MS-PBEl run on Rh2Ni2Mg3In (Fmmm) finished: density of states N(E) averaged over approximately EF ± 0.2 eV = 0.235 states/eV per atom